DFT results

crystal & space group & system & theory & remark & result \\
\hline
HfPd9Bi2 & P4/mmm & neutral Bi interstitial, 24-atom cell & PBEsol & - & near-Fermi-level density of states (DOS, window half-width ≈ 0.4 eV) 0.344 states/eV per atom \\
orthorhombic PdSi & - & - & BEEF-vdW & - & near-Fermi-level density of states (DOS, window half-width ≈ 0.4 eV) 0.283 states/eV per atom \\
monoclinic Ti2Pt3Zn & No. 12 & - & r²SCAN+rVV10 & - & near-Fermi-level density of states (DOS, window half-width ≈ 0.4 eV) 0.506 states/eV per atom; spin polarization near the Fermi level 15.89 %; largest local spin magnetic moment μ_spin 0.822 μB \\
cubic Lu4Rh7Ge6 & No. 229 & Rh(i)[0] center, 34-atom supercell & PBEsol & - & near-Fermi-level density of states (DOS, window half-width ≈ 0.4 eV) 0.430 states/eV per atom \\
triclinic ordered Sn0.4Ge0.2Si0.4 & No. 2 & - & PBEsol & - & near-Fermi-level density of states (DOS, window half-width ≈ 0.4 eV) 0.107 states/eV per atom \\
L12 TiPt3 & No. 221 & Hf(Pt) center, substituted fraction x = 1/24 & HSE06 & doubtful & near-Fermi-level density of states (DOS, window half-width ≈ 0.4 eV) 0.404 states/eV per atom \\
SrMg4Zn & Pmma & Ag substituting for Mg (next to 6 Mg, 4 Sr and 2 Zn), 1 in 16 & r²SCAN & - & near-Fermi-level density of states (DOS, window half-width ≈ 0.4 eV) 0.462 states/eV per atom \\
cubic La4Pt3Au & No. 221 & V(Au)[0] center, 32-atom supercell & r²SCAN & - & near-Fermi-level density of states (DOS, window half-width ≈ 0.4 eV) 0.556 states/eV per atom \\